Fd-3m LaNi2(111) on P-6m2 GaSe(0001) was studied in r2SCAN+rVV10, where its closest atomic contact across the interface equals 2.31 Å and its interface dipole Δ equals -2.28 eV. P42/mnm MnF2(110) on P42/mnm FeF2(110) was studied in r2SCAN+rVV10, where its work of separation equals 1.61 J m⁻², its closest atomic contact across the interface equals 1.98 Å and its interface dipole Δ equals -0.299 eV. Within r2SCAN+rVV10 with HSE06 band edges, Fm-3m MgSe(100)/Cmc21 K2Se3(010) is found to have a valence band lineup (MgSe measured from K2Se3) of 0.0693 eV and a conduction band lineup (MgSe measured from K2Se3) of 1.12 eV. the junction between In0.5Al0.1875Ga0.3125As0.125P0.875 and Al0.8125Ga0.1875P0.75Sb0.25 on GaAs(001) was studied in HSE06 with spin–orbit coupling, where its conduction band lineup (Al0.8125Ga0.1875P0.75Sb0.25 measured from In0.5Al0.1875Ga0.3125As0.125P0.875) equals -0.254 eV, its valence band lineup (In0.5Al0.1875Ga0.3125As0.125P0.875 measured from Al0.8125Ga0.1875P0.75Sb0.25) equals -0.226 eV, its calculated energy gap of In0.5Al0.1875Ga0.3125As0.125P0.875 equals 2.01 eV and its calculated energy gap of Al0.8125Ga0.1875P0.75Sb0.25 equals 1.53 eV. Within r2SCAN+rVV10, Imma Ca3GeO(110) on P63/mmc WSe2(0001) is found to have a work of separation of 0.555 J m⁻², a closest atomic contact across the interface of 3.07 Å and an interface dipole Δ of -1.18 eV. F-43m ZnSe(110) on I-42d CuGaSe2(101), fit 2 was studied in r2SCAN+rVV10, where its work of separation equals 0.331 J m⁻², its closest atomic contact across the interface equals 2.32 Å and its interface dipole Δ equals 0.0383 eV. Within r2SCAN+rVV10, P21/m TaSe3(001) grown on P63/mmc MoS2(0001) is found to have a closest atomic contact across the interface of 3.14 Å and an interface dipole Δ of 0.182 eV. Within r2SCAN+rVV10, Fm-3m Au(100) grown on Pnma IrGe(001) is found to have a work of separation of 2.39 J m⁻², a closest atomic contact across the interface of 2.49 Å and a ΔΦ (Au relative to IrGe) of 0.422 eV. HfGe2 on ZnSe(001) was studied in r2SCAN with HSE06 band edges (remark: this method failed a lab check: a barrier's change between two contacts on one III–V crystal; this method failed a lab check: a barrier's change between two nitrides or other such compounds on Si or Ge), where its Schottky barrier to the conduction band equals 1.06 eV and its Schottky barrier to the valence band equals 1.23 eV. P42/mnm FeGa3(001) on Fd-3m ZnGa2O4(100) was studied in r2SCAN+rVV10 with HSE06 band edges, where its valence band lineup (FeGa3 measured from ZnGa2O4) equals 3.49 eV and its conduction band lineup (FeGa3 measured from ZnGa2O4) equals -0.00601 eV. Within r2SCAN+rVV10, Im-3m Nb(111) grown on R-3c Al2O3(0001) is found to have a closest atomic contact across the interface of 2.31 Å and an interface dipole Δ of 0.709 eV. Within r2SCAN+rVV10, Rh(111) on LaScO3(001) (remark: this method failed a lab check: a work of adhesion's change between two substrates) is found to have a work of separation of 1.67 J m⁻², an effective work of adhesion min(W_sep, 2γ_metal) of 1.67 J m⁻² and a contact angle θ of 112 deg.